NiSi2 [Fm-3m], N at an interstitial site (N_i), at 1 bar N2, assuming no compound formation by r2SCAN+rVV10 on rescaled r2SCAN geometries (remark: not checked against measurements) => common logarithm of the equilibrium N-to-host atom ratio in solid solution at 100 °C -23.5, common logarithm of the equilibrium N-to-host atom ratio in solid solution at 400 °C -14.6, common logarithm of the equilibrium N-to-host atom ratio in solid solution at 800 °C -10.4
Ta2C [P-3m1], interstitial N, under 1 bar of N2, if no compound forms by r2SCAN+rVV10 on rescaled r2SCAN geometries (remark: not checked against measurements; beyond the dilute limit, so only a formal value) => common logarithm of the equilibrium N-to-host atom ratio in solid solution at 100 °C 12.9, common logarithm of the equilibrium N-to-host atom ratio in solid solution at 400 °C 4.9, common logarithm of the equilibrium N-to-host atom ratio in solid solution at 800 °C 1.2
W2C [P-31m], N at an interstitial site (N_i), host C forced off its site and replaced there by N, exposed to 1 bar N2 gas, compound formation suppressed by RPBE on rescaled r2SCAN geometries (remark: not checked against measurements; the lowest interstitial has a host atom off its site, which may take a high barrier to reach; in the undisturbed crystal it would dissolve less, bind to vacancies more strongly and perhaps move faster) => common logarithm of the equilibrium N-to-host atom ratio in solid solution at 100 °C -23.9, common logarithm of the equilibrium N-to-host atom ratio in solid solution at 400 °C -15.2, common logarithm of the equilibrium N-to-host atom ratio in solid solution at 800 °C -11.1